DFT results

Fe2Ga intermetallic in I4/mmm by DFT (r2SCAN) → E_form -0.1 eV atom⁻¹